Au8Pd4Ca [I4/mmm, No. 139]
functional: r²SCAN
unscreened plasma energy of free electrons: 4.89 eV
least unscreened plasma energy over polarisations: 4.50 eV
plasmonic quality −ε1/ε2 at 633 nm: 0.25
sunlight absorbed by an opaque piece: 37 %
daylight through a 10 nm film: 30 %
width of hyperbolic range: 0.00 eV

YNi4As2 [R-3m]
functional: r²SCAN
unscreened plasma energy of free electrons: 4.01 eV
least unscreened plasma energy over polarisations: 2.11 eV
lowest plasmon: 17.94 eV
plasmonic quality −ε1/ε2 at 633 nm: 0.16
sunlight absorbed by an opaque piece: 43 %
daylight through a 10 nm film: 38 %

Zr2Pd3Zn2 [C2/m]
functional: r²SCAN
unscreened plasma energy of free electrons: 3.61 eV
least unscreened plasma energy over polarisations: 3.27 eV
lowest plasmon: 12.40 eV
plasmonic quality −ε1/ε2 at 633 nm: 0.04
sunlight absorbed by an opaque piece: 41 %
daylight through a 10 nm film: 29 %

YMg6Al [Amm2]
functional: r²SCAN
unscreened plasma energy of free electrons: 4.72 eV
least unscreened plasma energy over polarisations: 4.49 eV
lowest plasmon: 11.72 eV
plasmonic quality −ε1/ε2 at 633 nm: 1.1
sunlight absorbed by an opaque piece: 25 %
daylight through a 10 nm film: 24 %